Computed values

* RbLiH$_{2}$Br$_{2}$Cl$_{2}$ [No. 5], uniaxial strain ε = -1.2% along [010]: DFT-PBEsol electron effective mass 0.41 m₀
* C$_{14}$H$_{18}$Br$_{2}$N$_{2}$Pd [No. 2]: optB88-vdW (remark: doubtful) electron effective mass 5.60 m₀
* Mg$_{3}$Pb$_{5}$S$_{8}$ [No. 160], in the Mg$_{3}$Cd$_{5}$S$_{8}$ lattice: DFT-PBEsol electron effective mass 0.57 m₀
* KGaS$_{2}$ [No. 122]: hybrid DFT (HSE06) electron effective mass 0.36 m₀
* GeH$_{3}$Cl [No. 36], under an applied pressure of 4 GPa: r²SCAN+D3(BJ) (remark: doubtful) electron effective mass 0.49 m₀
* KLaI$_{4}$ [No. 123]: LDA+SOC (remark: doubtful) electron effective mass 1.57 m₀
* Y$_{2}$ScInN$_{4}$ [No. 47], in the Y$_{2}$ScGaN$_{4}$ lattice: DFT-PBEsol electron effective mass 0.22 m₀
* CaAt2 [P-3m1]: LDA (VWN) electron effective mass 0.20 m₀
* Mg5STe4 [Imm2]: DFT-PBEsol electron effective mass 0.20 m₀
* RbAgPtF6 [P312]: DFT (r2SCAN) (remark: doubtful) electron effective mass 5.28 m₀
* C18H16N4O2 [P-1], at 6 GPa: r²SCAN+D3(BJ) (remark: doubtful) electron effective mass 3.58 m₀
* C$_{18}$H$_{10}$Cl$_{2}$O$_{2}$S$_{2}$ [No. 2]: TASK (remark: doubtful) electron effective mass 6.40 m₀
* InBPAs [No. 31]: SCAN electron effective mass 0.34 m₀
* C22H24S2 [P-1], at 2 GPa: HSEsol electron effective mass 4.01 m₀
* K2PdHg2Cl8 [C2/m]: DFT-PBEsol (remark: doubtful) electron effective mass 1.43 m₀
* Sn$_{3}$Si$_{2}$GeN$_{8}$ [No. 8], under an applied pressure of 10 GPa: DFT-PBEsol electron effective mass 0.32 m₀
* MgCdS2 [P-4m2]: DFT (LDA) electron effective mass 0.20 m₀
* Sc3GaAl2N6 [Cm], +1.6% uniaxial strain along [001]: SCAN electron effective mass 0.81 m₀
* Cd$_{3}$Mg$_{2}$Se$_{4}$Te [No. 44]: DFT-PBEsol electron effective mass 0.11 m₀
* CsNaOsO$_{4}$ [No. 82], uniaxial ε_[001] = +2%, ε$_{⊥}$ = 0: hybrid DFT (HSE06) electron effective mass 4.95 m₀
* W2MoSe4Te2 [P3m1], +0.75% biaxial strain in the (0001) plane: r²SCAN+D3(BJ) electron effective mass 0.44 m₀
* LiS [No. 194], (0001) biaxial strain, ε = +1.5%: DFT-PBEsol electron effective mass 0.57 m₀
* In$_{4}$Al$_{3}$As$_{4}$P$_{3}$ [No. 160], under an applied pressure of 6 GPa: DFT (r2SCAN) electron effective mass 0.36 m₀
* Xe [Fm-3m], at 8 GPa: GAM electron effective mass 0.42 m₀